compound; symmetry; case; functional; remark; result
21R-silicon carbide; -; In_Si center (site 5 of 7), doped with 14.3% indium; DFT (r2SCAN); -; "lattice parameter along the a axis 3.116 Å; lattice parameter c 55.24 Å; ⟨d⟩ from the doped site to its 4 NNs 2.174 Å; change in cell volume per atom 7.030 %"
MoNiAu₂; P4mm; -; DFT (r2SCAN); doubtful: the cell's symmetry or starting geometry may have kept it from a lower structure; "lattice parameter along the a axis 2.765 Å; lattice parameter c 7.928 Å"